Ag3InSn3Bi (Pmm2), 4.5 GPa by DFT-PBEsol → density ρ 9.608 g/cm3, mean NN distance 2.953 angstrom, average Ag-site bond length (first coordination sphere) 2.995 angstrom